When the reaction SiH2I2* → SiH2I* + I* on Ni-terminated δ-Ni2Si(100) (axes b < a < c) precovered with 13.4 Si per nm² (1.05 nm² cell) is calculated with rev-vdW-DF2 (remark: not checked against measurements; the surface itself rearranges), the ΔrE for separately adsorbed species is -1.59 eV.

We ran HSE06-D3(BJ)//r2SCAN+rVV10 with a ωB97M-V cluster correction on the etch step (*Ge)GeF3 + HCl(g) → *GeH + GeClF3(g) (HCl breaking the last Ge-Ge back bond; once the site has reacted with 2 F2) on Ge(100)-2×1 with the dangling bond of every dimer atom saturated by one F (1.28 nm² cell) (remark: not checked against measurements; may include the relief of strain in an etched pit; other bonds change too) and found that its E(separated products) − E(separated reactants) is 1.36 eV and its energy change on forming the adsorbed products from the separated reactants is 0.77 eV.

When the reaction Rh(cod)(Cp)* + O* → Rh(cod)* + cyclo[CH(O)CHCHCHCH]* on Rh(211) (cod: 1,5-cyclooctadiene) is calculated with r2SCAN+rVV10//rev-vdW-DF2 (remark: this method puts whole depositions too far uphill; an adsorbate's ring lies on the surface, and has nearly left its metal; the slab's lower magnetic state isn't used), the ΔrE for separately adsorbed species is -0.71 eV.

When the reaction Al(N(CH3)2)2(Cp)* → Al(N(CH3)2)(Cp)* + N(CH3)2* on Al/Cu-terminated η2-CuAl(001) (axes b < c < a) is calculated with rev-vdW-DF2 (remark: this method puts whole depositions too far uphill; an adsorbate's ring lies on the surface, and has nearly left its metal), the ΔrE for separately adsorbed species is 0.29 eV.

We ran RPBE//rev-vdW-DF2 on the dissociation of adsorbed CH3CH2CHC into adsorbed CH3CHCHC and H on the Al/Ru-terminated RuAl(110) surface (remark: not checked against measurements) and found that its ΔrE for separately adsorbed species is -0.05 eV.

We ran RPBE//rev-vdW-DF2 on the reaction Hf(N(CH3)2)4(NH3)* → Hf(N(CH3)2)4(NH2)* + H* on Hf/N-terminated HfN(100) (remark: this method puts whole depositions too far uphill) and found that its ΔrE for separately adsorbed species is -1.91 eV.

We ran r2SCAN on r2SCAN+rVV10 geometries on the reaction Si-O + NH3 → Si-NH2 + H-O of one molecule with one Si-O bond in amorphous-phase Zn2SiO4 (at one 1.63 Å bond picked as typical, with the attacked Si bonded to 4 O, and the leaving O to 1 Si and 2 Zn at angles of 124° and 129° to the bond) (remark: the same calculation in r2SCAN+rVV10 missed its lab check on reaction energies; a learned potential made the glass; other bonds change too; the search is unsure in glasses with a metal; the attacked bond doesn't fully break; counted from a lower form of the glass) and found that its ΔEr with respect to the isolated gas molecule and the empty glass host (exothermic if < 0) is 1.72 eV.

We ran rev-vdW-DF2//r2SCAN+rVV10 on the reaction F* + BF2* → BF3 (ligand's removal by a reducing agent's fragment; following BF3 → BF2* + F*; the grafted B is bonded to one Pt of the surface) on bare Pt(111) surface (1.07 nm² cell) (remark: not checked against measurements; its electronic state is in doubt) and found that its overall reaction energy, products separated is -1.12 eV, its energy of reaction to the adsorbed products (desorption not included) is -1.30 eV and its E_des (product) is 0.18 eV.

When the etch step (*N)2SiCl2 + HF(g) → (*N)SiCl2F + *NH (HF breaking the Si-N back bond; once the site has reacted with 1 HCl; the site also has a dative bond to *NH2) on β-Si3N4(0001) with 6.0 Cl and 6.0 NH per nm² (1.50 nm² cell) is calculated with r2SCAN+rVV10 (remark: not checked against measurements; includes the relief of any strain from the step before; other bonds change too), the reaction energy from separated reactants to product is -2.03 eV.

We ran rev-vdW-DF2 on the reaction Al(CH3CH(CH2)CH3)(iPr-amd)* → Al(CH3CH(CH2)CH3)* + iPr-amd* on Al/Cu-terminated θ-CuAl2(101) (iPr-amd: N,N'-diisopropylacetamidinate) (remark: this method puts whole depositions too far uphill) and found that its ΔrE for separately adsorbed species is 0.41 eV.

When the reaction O-H* + (O)2TaCl3* → (O)3TaCl2* + HCl (later ligand exchange; following O-H* + TaCl5 → O-TaCl4* + HCl and then O-H* + O-TaCl4* → (O)2TaCl3* + HCl; the grafted Ta is bonded to two O and one OH of the surface) on hydroxylated α-Al2O3(0001), with 15.3 bridging OH per nm² (1.37 nm² cell) is calculated with rev-vdW-DF2//r2SCAN+rVV10 (remark: not checked against measurements), the energy of reaction including desorption of the gaseous product is 1.40 eV, the energy change to the adsorbed products, before desorption is 0.88 eV and the energy cost of releasing the product molecule from the surface into the gas phase is 0.51 eV.

When the reaction cyclo[CH(SiI)CHCHCHCH]* → cyclo[CH(Si)CHCHCHCH]* + I* on Si-terminated HfSi(210) (axes b < c < a) is calculated with r2SCAN+rVV10//rev-vdW-DF2 (remark: not checked against measurements), the ΔrE for separately adsorbed species is 0.27 eV.

We ran rev-vdW-DF2 on the reaction Zr(CH3O)* + H* → Zr* + CH3OH* on Al-terminated D023-ZrAl3(110) (remark: this method puts whole depositions too far uphill) and found that its ΔrE for separately adsorbed species is 1.79 eV.

When the reaction Cl* + H* → HCl(g) (recombinative desorption) at two top atoms that face each other across a trough (In-Cl and P-H) on otherwise clean InP(110) surface (1.47 nm² cell) is calculated with ωB97M-V//r2SCAN+rVV10 (remark: not checked against measurements), the overall reaction energy, products separated is 1.39 eV, the energy of reaction to the adsorbed products (desorption not included) is 1.01 eV and the E_des (product) is 0.38 eV.

When SiH2I* scission to SiH2* + I* on Si-terminated ZrSi2 (021) (axis convention c < a < b) is calculated with optB88-vdW//rev-vdW-DF2 (remark: not checked against measurements; a pose with a barely broken bond is lower), the ΔrE for separately adsorbed species is -0.70 eV.

We ran RPBE//rev-vdW-DF2 on HCHO(ads) → CH2(ads) + O(ads) on Mo(110) at a F precoverage of 10.7 nm⁻² (1.12 nm² cell) (remark: not checked against measurements; the layer rearranges into a higher form than its reference, and a lower one may exist; the layer has a lower arrangement that the search missed) and found that its ΔrE for separately adsorbed species is -1.29 eV.

When the reaction Ir(C2H4)2(Cp)* + H* → Ir(C2H4)2* + CpH* on Si-terminated IrSi(011) (axes b < a < c) is calculated with r2SCAN+rVV10//rev-vdW-DF2 (remark: this method puts whole depositions too far uphill), the ΔrE for separately adsorbed species is -1.77 eV.

We ran r2SCAN+rVV10//rev-vdW-DF2 on the reaction cyclo[CCHCHCHCHCH]* → cyclo[CCCHCHCHCH]* + H* on Ru/Si-terminated CsCl-type RuSi(110) precovered with 12.3 Si per nm² (0.97 nm² cell) (remark: not checked against measurements; the surface itself rearranges) and found that its ΔrE for separately adsorbed species is -0.46 eV.

When the dissociation of adsorbed CHCH2NH2 into adsorbed CCH2NH2 and H on the Co/Si-terminated CoSi2(110) surface is calculated with rev-vdW-DF2 (remark: not checked against measurements), the ΔrE for separately adsorbed species is 0.77 eV.

When the reaction C2H5* → H* + C2H4(g) (β-hydride elimination; the group's β H atom goes to a surface Sb atom that is bonded to its site) at two bonded surface atoms (Al-C2H5 and bare Sb) on otherwise clean AlSb(110) surface (1.61 nm² cell) is calculated with RPBE//r2SCAN+rVV10 (remark: not checked against measurements), the overall reaction energy, products separated is 1.59 eV, the energy of reaction to the adsorbed products (desorption not included) is 1.42 eV and the E_des (product) is 0.17 eV.

We ran RPBE//rev-vdW-DF2 on the reaction Si3H8* → SiH3SiH2* + SiH3* on Si-terminated MnP-type RhSi(011) (axes b < a < c) precovered with 4.4 CH2CHCH2 per nm² (1.58 nm² cell) (remark: not checked against measurements; the layer rearranges into a higher form than its reference, and a lower one may exist) and found that its ΔrE for separately adsorbed species is -0.03 eV.

When the dissociation of adsorbed SiI3OCH(CH3)2 into adsorbed SiI2OCH(CH3)2 and I on the Si/Ti-terminated Ti5Si3(0001) surface is calculated with r2SCAN+rVV10//rev-vdW-DF2 (remark: not checked against measurements; run without spin, with rev-vdW-DF2's change with spin added; the program warned about an electronic state; an adsorbate has partly split), the ΔrE for separately adsorbed species is -2.58 eV.

When the reaction Ta-N + HCl → Ta-Cl + H-N of one molecule with one Ta-N bond in amorphous-phase Ta3N5 (lowest found in a search over such bonds) is calculated with r2SCAN on r2SCAN+rVV10 geometries (remark: the same calculation in r2SCAN+rVV10 missed its lab check on reaction energies; a learned potential made the glass; the search is unsure in glasses with a metal; the attacked bond doesn't fully break), the ΔEr with respect to the isolated gas molecule and the empty glass host (exothermic if < 0) is -0.69 eV.

When the reaction F* + H* → HF(g) (recombinative desorption) at an adatom and the nearest rest atom (Ge-F and Ge-H) on otherwise adsorbate-free Si(111)-2×2 with adatoms (1.54 nm² cell) is calculated with r2SCAN+rVV10 (remark: not checked against measurements), the overall reaction energy, products separated is 1.38 eV, the energy of reaction to the adsorbed products (desorption not included) is 1.37 eV and the E_des (product) is 0.01 eV.

When the reaction O-H* + O-Fe(C5H5)* → (O)2Fe* + CpH (later ligand exchange; following O-H* + FeCp2 → O-Fe(C5H5)* + CpH; the grafted Fe is bonded to one O and one OH of the surface) on amorphous SiO2 with 4.1 OH/nm² (1.45 nm² cell) is calculated with ωB97M-V//r2SCAN+rVV10 (remark: not checked against measurements; its electronic state is in doubt; may be largely strain; one patch of a glass that a learned potential made), the overall reaction energy, products separated is 0.96 eV.

When the etch step *TiCl + *O + HF(g) + H2O(g) → *TiCl-F + *O-H + H2O(g) (HF splitting its H-F bond over TiCl and O, with H2O as the proton's relay) on chlorinated (110) face of rutile-phase TiO2 carrying 2.6 terminally bound and 2.6 bridge-bonded chlorine atoms per nm² (1.15 nm² cell) is calculated with r2SCAN+rVV10 (remark: not checked against measurements; includes the strain of a crowded layer; other bonds change too; sensitive to the slab's thickness), the E_rxn, isolated reactants to isolated products is -1.31 eV.

We ran RPBE//r2SCAN+rVV10 on the reaction TiCl4 → TiCl3* + Cl* (dissociative adsorption) on monolayer MoS2, with one top S in 16 missing (1.40 nm² cell) (remark: not checked against measurements; its electronic state is in doubt) and found that its reaction energy relative to the separated reactants is 1.86 eV.

We ran rev-vdW-DF2 on r2SCAN+rVV10 geometries on the reaction Si-O + H2S → Si-SH + H-O of one molecule with one Si-O bond in non-crystalline silicon oxycarbide containing 9 atom % C but no H (simulation cell Si42C10O64) (at one 1.67 Å bond picked as typical, with the attacked Si bonded to 3 O and 1 C, and the leaving O to 2 Si at an angle of 131° to the bond) (remark: the same calculation in r2SCAN+rVV10 missed its lab check on reaction energies; the glass is a bond-switching model) and found that its ΔEr with respect to the isolated gas molecule and the empty glass host (exothermic if < 0) is 1.58 eV.

When the reaction Ge-S + HBr → Ge-Br + H-S of one molecule with one Ge-S bond in amorphous-phase GeS2 (at one 2.27 Å bond picked as typical, with the attacked Ge bonded to 4 S, and the leaving S to 2 Ge at an angle of 82° to the bond) is calculated with PBE0-D3(BJ) on r2SCAN+rVV10 geometries (remark: the same calculation in r2SCAN+rVV10 missed its lab check on reaction energies; a learned potential made the glass), the ΔEr with respect to the isolated gas molecule and the empty glass host (exothermic if < 0) is -0.22 eV.

We ran RPBE//r2SCAN+rVV10 on the etch step (*Si)(*SiF)SiF2 + F(g) → (*SiF)SiF3 + *Si• (F• breaking the Si-Si back bond; once the site has reacted with 1 F2) on (110) surface of silicon with every outermost atom terminated by a single fluorine atom (1.25 nm² cell) (remark: not checked against measurements) and found that its reaction energy from separated reactants to product is -3.88 eV and its E(product) − E(separated reactants) at the best site found is -4.78 eV.

We ran rev-vdW-DF2 on CCCH2CH2CH(O)CO(a) → CCCH2CH2CHO(a) + CO(a) on the iridium (100) surface (remark: not checked against measurements) and found that its ΔrE for separately adsorbed species is -1.09 eV.

When the etch step *RuF4 + *F → RuF5(g) (the Ru is an adatom, and takes F from the terrace) on Ru(10-10) with 4.4 F per nm² on its terrace (0.92 nm² cell) is calculated with RPBE//r2SCAN+rVV10 (remark: not checked against measurements; its electronic state is in doubt; other bonds change too; r2SCAN+rVV10's magnetism here may be an artefact), the ΔE_rxn before desorption of the products is 0.18 eV.